HSE06 gives Ga on As's site next to Mg on Ga's site in zinc-blende GaAs (space group F-43m) (in its lowest form at each charge) a (+3/0) charge transition level above the VBM at -1.5% hydrostatic volume change of 0.012 eV and a (+3/0) charge transition level above the VBM at +1.5% hydrostatic volume change of 0.054 eV. HSE06 predicts that Ga on Si's site next to Sc on Si's site in 4H-SiC (space group P63mc) (in its lowest form at each charge) (remark: the spin is unsure; not checked against measurements) has a (0/-1) charge transition level above the VBM at -1.5% hydrostatic volume change of 0.373 eV, a (0/-1) charge transition level above the VBM at +1.5% hydrostatic volume change of 0.349 eV, a (0/-1) charge transition level above the VBM at -2% biaxial strain in the (001) plane of 0.321 eV, a (0/-1) charge transition level above the VBM at +2% biaxial strain in the (001) plane of 0.243 eV, an ε(0/-1) − E_VBM for the lowest-energy orientation under [100] uniaxial stress at -1% strain of 0.301 eV and an ε(0/-1) − E_VBM for the lowest-energy orientation under [100] uniaxial stress at +1% strain of 0.317 eV. HSE06 gives Au on Si's site next to interstitial Na in diamond cubic Si (space group Fd-3m) (in its lowest form at each charge) (remark: the spin is unsure) a (+1/0) charge transition level above the VBM at -1.5% hydrostatic volume change of 0.278 eV, a (+1/0) charge transition level above the VBM at +1.5% hydrostatic volume change of 0.296 eV, an E_v-referenced +1/0 charge-state transition energy at -2% biaxial strain in the (001) plane, most favourable orientation of 0.240 eV, an E_v-referenced +1/0 charge-state transition energy at +2% biaxial strain in the (001) plane, most favourable orientation of 0.055 eV, an ε(+1/0) − E_VBM for the lowest-energy orientation under [110] uniaxial stress at -1% strain of 0.224 eV and an ε(+1/0) − E_VBM for the lowest-energy orientation under [110] uniaxial stress at +1% strain of 0.255 eV. HSE06 predicts that a sulfur–magnesium defect pair (S(O)–Mg(Hf)) in monoclinic HfO2 (space group P21/c, No. 14) (most stable geometry for each charge state) (remark: its two charges lie on unlike sites or axes; not checked against measurements) has a (0/-2) charge transition level above the VBM at -1.5% hydrostatic volume change of 2.612 eV, a (0/-2) charge transition level above the VBM at +1.5% hydrostatic volume change of 2.623 eV, a (0/-2) charge transition level above the VBM at -2% biaxial strain in the (001) plane of 2.774 eV, a (0/-2) charge transition level above the VBM at +2% biaxial strain in the (001) plane of 2.539 eV and a CTL (0/-2) referenced to the valence band edge at +1% strain, uniaxial loading along [100] of 2.643 eV. HSE06 gives a magnesium–chlorine defect pair (Mg(Zr)–Cl(O)) in monoclinic ZrO2 (most stable geometry for each charge state) (remark: the supercell may bias an open shell's anisotropy; unreliable, as a carrier is only weakly bound; not checked against measurements) a (-1/-2) charge transition level above the VBM at -1.5% hydrostatic volume change of 5.248 eV, a (-1/-2) charge transition level above the VBM at +1.5% hydrostatic volume change of 5.188 eV, a (-1/-2) charge transition level above the VBM at +2% biaxial strain in the (001) plane of 5.103 eV, a CTL (-1/-2) referenced to the valence band edge at -1% strain, uniaxial loading along [100] of 5.254 eV and a CTL (-1/-2) referenced to the valence band edge at +1% strain, uniaxial loading along [100] of 5.163 eV.